Computed values

At the r2SCAN level, Co on Ga's site in InGaZnO4 (P2/m) (with its cations ordered, in its lowest form at each charge) (remark: the supercell may bias an open shell's anisotropy; not checked against measurements) shows a slope of the formation energy with tensile biaxial strain in the (001) plane (charge 0) of 1 meV/% and a slope of the formation energy with tensile strain under uniaxial stress along [100] (charge 0) of 11 meV/%.